DFT results

Within r2SCAN+rVV10, Rb2In2O3 [R32] is found to have a net spin moment of 0.00 μ_B/atom.
Within r²SCAN, Nb8V2Tc4O7 [P4/mmm] is found to have a net spin moment of 0.00 μ_B/atom.
Within r2SCANh, K2CdTiSe4 [I-42m] is found to have a net spin moment of 0.00 μ_B/atom.
Within r²SCAN, ZnSb2 [I41/amd] is found to have a net spin moment of 0.00 μ_B/atom.
LaBiAl2Mo2O12 [Pc] was studied in r2SCAN+U, where its net spin moment equals 0.00 μ_B/atom.
Within r²SCAN, BiCl3 [C2/m] is found to have a net spin moment of 0.00 μ_B/atom.
NaCa3Ni4H12 [Im-3m] was studied in r²SCAN (remark: the magnetic order is undecided), where its net spin moment equals 0.00 μ_B/atom.
Ni2Ga2Ge2O9 [P-3c1] was studied in r2SCAN+U, where its net spin moment equals 0.00 μ_B/atom.
Within r2SCAN+rVV10, ordered ZnSn0.5Ge0.5P2 [I-4] is found to have a net spin moment of 0.00 μ_B/atom.
Cs6ZnTl6Ge6 [R-3] was studied in r²SCAN, where its net spin moment equals 0.00 μ_B/atom.
Na2VTe2 [R-3m] was studied in HSE06+D3 (remark: the magnetic order is undecided), where its net spin moment equals 0.60 μ_B/atom.
LuBi3O6 [R-3] was studied in r²SCAN, where its net spin moment equals 0.00 μ_B/atom.
Rb3TlRe4Se10 [R3] was studied in r2SCAN+rVV10, where its net spin moment equals 0.00 μ_B/atom.
Within GGA-PBEsol, NbBe2C2 [P-3m1] is found to have a net spin moment of 0.00 μ_B/atom.
Within r²SCAN, PaMn2 [I4/mmm] is found to have a net spin moment of 0.00 μ_B/atom.
Within r²SCAN, Fe2GeS4 [I-42m] is found to have a net spin moment of 0.00 μ_B/atom.
GaP3N6 [Fdd2] was studied in r²SCAN, where its net spin moment equals 0.00 μ_B/atom.
CrFe3Si4 [Im-3m] was studied in r²SCAN, where its net spin moment equals 0.17 μ_B/atom.
Cd2HfNbO6 [R-3] was studied in r²SCAN, where its net spin moment equals 0.00 μ_B/atom.
YOsBeB [Pna21] was studied in r²SCAN, where its net spin moment equals 0.00 μ_B/atom.
DyGaAl [P63/mmc] was studied in r²SCAN (remark: 4f moments left out), where its net spin moment equals 0.00 μ_B/atom.
Tc2GaAlGeSi [P4mm] was studied in HSEsol, where its net spin moment equals 0.00 μ_B/atom.
Ba2CuO3 [Immm] was studied in r2SCAN+U, where its net spin moment equals 0.00 μ_B/atom.
CaIn4Te3 [I4/mcm] was studied in HSE, where its net spin moment equals 0.00 μ_B/atom.